First-principles data

When Pb3CdSe4 (I4/mmm) is calculated with HSE06 hybrid DFT (remark: doubtful), the extinction coefficient at 589 nm is 1.026.
When TiIr (Pmma) is calculated with WC (remark: doubtful), the extinction coefficient at 589 nm is 3.625.
We ran r2SCAN meta-GGA on BaLuCuFeO5 (P4mm) (remark: not the ground state; doubtful: two programs disagree under PBEsol) and found that its extinction coefficient at 589 nm is 0.210.
We ran DFT (PBEsol) on Pd4Au5 (C2/m) (remark: doubtful: two programs disagree under PBEsol) and found that its extinction coefficient at 589 nm is 3.560 and its refractive index at 193 nm is 1.353.
We ran DFT (PBEsol) on Ag3CuS2 (I41/a) (-1.6% biaxial strain in the (001) plane) (remark: doubtful) and found that its extinction coefficient at 589 nm is 1.482.
When InGa3PSb3 (Amm2) (+3% biaxial strain in the (100) plane, other dimensions held) is calculated with r2SCAN meta-GGA (remark: doubtful), the extinction coefficient at 589 nm is 1.422.
We ran DFT (PBEsol) on Sc2C (P-3m1) (remark: doubtful: two programs disagree under PBEsol) and found that its extinction coefficient at 589 nm is 1.812.
We ran TASK on In4Ga3AlSb8 (P-4m2) (remark: doubtful) and found that its extinction coefficient at 589 nm is 0.722 and its refractive index at 193 nm is 1.241.
When In5GaAs3Sb3 (Pmm2) (+1.5% biaxial strain in the (100) plane, other dimensions held) is calculated with DFT (PBEsol) (remark: doubtful), the extinction coefficient at 589 nm is 1.734.
When In2GaP2As (Immm) (at 20 GPa) is calculated with TASK (remark: doubtful), the extinction coefficient at 589 nm is 0.705.
When BaBi2S4 (Cmcm) is calculated with r2SCAN meta-GGA (remark: doubtful), the extinction coefficient at 589 nm is 0.317.
We ran HSE06 hybrid DFT on Ge2Sn2STe3 (P4mm) (remark: doubtful) and found that its extinction coefficient at 589 nm is 4.848.